HSE06 run on Y3Te2Se2 [C2/m, No. 12] finished: volume = 29.5 Å³ per atom
PBEsol run on Cu2ZnGeS3Te [P1], at 2 GPa finished: volume = 19.7 Å³ per atom